Computed values

- TiFe<sub>4</sub>Si<sub>3</sub> [Im-3m]: r2SCAN meta-GGA net spin moment 0.00 μB/atom
- Zr<sub>5</sub>AsSe<sub>4</sub> [I4/mmm]: r2SCAN+rVV10 net spin moment 0.00 μB/atom
- SiSBr2 [C2/c]: HSEsol net spin moment 0.00 μB/atom
- Nb<sub>6</sub>Hg<sub>2</sub>Ga<sub>2</sub>C<sub>3</sub> [P-3m1]: r2SCAN+rVV10 net spin moment 0.00 μB/atom
- Bi<sub>2</sub>TeO<sub>6</sub> [Aea2]: HSE06 hybrid DFT net spin moment 0.00 μB/atom
- Ti<sub>5</sub>AlPb<sub>2</sub> [P4/mmm]: r2SCAN meta-GGA net spin moment 0.00 μB/atom
- AgTiTe2 [P-3m1]: r2SCAN meta-GGA (remark: the magnetic order is undecided) net spin moment 0.25 μB/atom
- CuMnVO4 [Cmcm]: r2SCAN+U net spin moment 0.00 μB/atom